Calculated properties

wz-GaN with a cation-site La concentration of 25% (0 GPa, Ga36La12N48 quasirandom supercell, single configuration, one polar domain) was studied in HSE06 (remark: the same calculation in r2SCAN+rVV10 missed its lab check), where its piezoelectric strain coefficient d33 equals 7.1 pm/V, its piezoelectric strain coefficient d31 equals -4.1 pm/V, its piezoelectric strain coefficient d15 equals -8.3 pm/V and its d33,f with in-plane substrate clamping, along c equals 3.87 pm/V.

Within r2SCAN, an O atom (bonded to 4 In; 2.69 Å from the defect) at an O vacancy holding two H (charge 0; as two H on metals; the missing O was bonded to 4 In; nearest metals In at 1.8 Å, In at 2.4 Å, In at 2.5 Å, In at 3.1 Å and In at 3.7 Å) in In2O3 in the amorphous state (remark: not checked against measurements; a learned potential made the glass; with the core hole its sign may differ) is found to have a ΔEB(O 1s, initial state) with respect to the pristine-film O average of -0.15 eV and a change in the atom's initial-state O 1s binding energy on introducing the defect of -0.01 eV.

MoH(CO)2 adsorbed on Mo(110) was studied in optB88-vdW//rev-vdW-DF2 (remark: the same calculation in rev-vdW-DF2 missed its lab check), where its formation energy w.r.t. Mo(s) + CH4(g) + H2O(g) + H2(g) equals 1.18 eV.

the loss of one H atom from a ligand of adsorbed Co(acac)2 yielding Co(CH3C(O)CHC(CH2)O)(acac)* and H* on Co(0001) (acac: acetylacetonate) was studied in RPBE//rev-vdW-DF2 (remark: this method puts whole depositions too far uphill), where its reaction energy with each species adsorbed separately equals -0.11 eV.

La7Pd3 [No. 186] (r2SCAN lattice parameters and atomic positions) was studied in PBEsol, where its specific Sharvin conductance, (0001) plane equals 0.307 ×10¹⁵ S/m², its specific Sharvin conductance, (10-10) plane equals 0.210 ×10¹⁵ S/m², its specific Sharvin conductance, (11-20) plane equals 0.213 ×10¹⁵ S/m² and its specific Sharvin conductance, (10-11) plane equals 0.278 ×10¹⁵ S/m².

the wet-etch step in which HF in water breaks the Ge-Si bond of the SiGe cluster model Ge(SiH3)F2-SiH3 (direct mechanism with no adduct intermediate, 3 additional explicit waters, etchant concentration 1 mol/L) was studied in r²SCAN-D4/SMD//B3LYP-D4 (remark: this method missed its lab check), where its G(reactant complex) − G(separated reactants) at 25 °C equals 19.2 kJ/mol, its ΔG(25 °C) for separated reactants → TS (Ge–Si cleavage with Ge–F formation and 3 H transfers) equals 151.1 kJ/mol and its G(product complex) − G(separated reactants) at 25 °C equals -7.8 kJ/mol.

The reaction N2H4 → NHNH2* + H* (dissociative adsorption) on bare Rh(111) facet (0.99 nm² slab cell) was studied in RPBE//r²SCAN+rVV10 (remark: r2SCAN+rVV10 missed its lab check on barriers; its electronic state is in doubt; r2SCAN+rVV10's magnetism here may be an artefact), where its surface reaction barrier from the adsorbed reactant, E_act equals 0.88 eV, its transition state energy with respect to the isolated reactants equals 0.31 eV and its activation energy for the back reaction equals 0.79 eV.

Within harmonic transition-state theory on optB88-vdW//rev-vdW-DF2, the reaction SiF3CH3* → CH3* + SiF3* on Si-terminated NiSi2(111) (remark: the same calculation in rev-vdW-DF2 missed its lab check on barriers) is found to have a log10 of the forward rate constant in s⁻¹ at 200 °C of -7.3, a log10 of the forward rate constant in s⁻¹ at 300 °C of -4.0, a log10 of the forward rate constant in s⁻¹ at 400 °C of -1.7, a log₁₀(k_−1/s⁻¹), reverse step, per site with θ = 1 for each reacting adsorbate, T = 300 °C of -7.8 and a log₁₀ of the surface reaction probability per collision from the gas phase at 300 °C of -16.7.

Within PBEsol, randomly placed interstitial O atoms in TiSi2 [Cmcm] (3.0 per 100 lattice sites) is found to have an RMS atomic displacement from lattice sites of 0.11 Å, a largest principal strain against the perfect crystal at equal volume (in any cell, uncertain by up to 2 points) of 0.9 %, an average number of silicon atoms coordinating an interstitial of 1.8 and an average number of titanium atoms coordinating an interstitial of 3.

Within ωB97M-V/C-PCM//B3LYP-D4, the aqueous cleavage of the Si-H bond of Si(OSiH3)3-H (a cluster model of silicon's native oxide) by F⁻ (explicit solvation by 3 further H2O, 1 mol dm⁻³ etchant, by an associative mechanism) (remark: this method missed its lab check; in ωB97M-V/SMD it lies below a neighboring minimum, so is no barrier from that side) is found to have a Gibbs free energy of the first transition state (Si-F bond formation) relative to the separated reactants at 25 °C of 35.6 kJ/mol.

A gain peak (mostly the O-H stretch of hydrogen-bonded OH bonded to Si; the 2nd highest in wavenumber of 3 such) in the infrared difference spectrum (after less before, reacting groups only, field normal to the surface, 20 cm-1 line width) of the step O-H* + Si(nPr)(OMe)3 → O-Si(nPr)(OMe)2* + MeOH on (101) surface of α-cristobalite SiO2 with 4.9 Q³ silanols/nm² (lateral cell size 1.6 nm²) was studied in r²SCAN+rVV10 (remark: such values missed their lab check in r2SCAN+rVV10; the product may have lower forms), where its harm. freq. equals 3547 cm-1.

Within r²SCAN-D4//ωB97X-D3(BJ), the dipolar dissociation (DD) channel e⁻ + AlF2Br → Br⁻ + [AlF2]⁺ + e⁻ (gas phase) (remark: not checked against measurements) is found to have a thermochemical threshold at 0 K of 9.70 eV.